formula  symmetry  functional  result
Ca₃Y₃AgTe₈  R-3m, #166  r2SCAN+rVV10  dNN(Y–Te) 3.06 Å; dNN(Ag–Te) 3.11 Å; dNN(Ca–Te) 3.13 Å
CaSc₂Pd₂  P4/mbm, #127  DFT-r2SCAN  dNN(Sc–Pd) 2.82 Å; dNN(Ca–Pd) 3.04 Å
NdCuGa₃  I4mm, #107  DFT-r2SCAN  main component Vzz of the EFG tensor at Cu -0.48 ×10²¹ V/m²; asymmetry parameter of the electric field gradient at Cu 0.00; magnitude of the Cu quadrupole coupling constant 2.56 MHz; highest ν_NQR(Cu) 1.28 MHz
Na₄NpO₄(OH)₃·2H₂O  P-1, #2  DFT-r2SCAN  incompressibility 36 GPa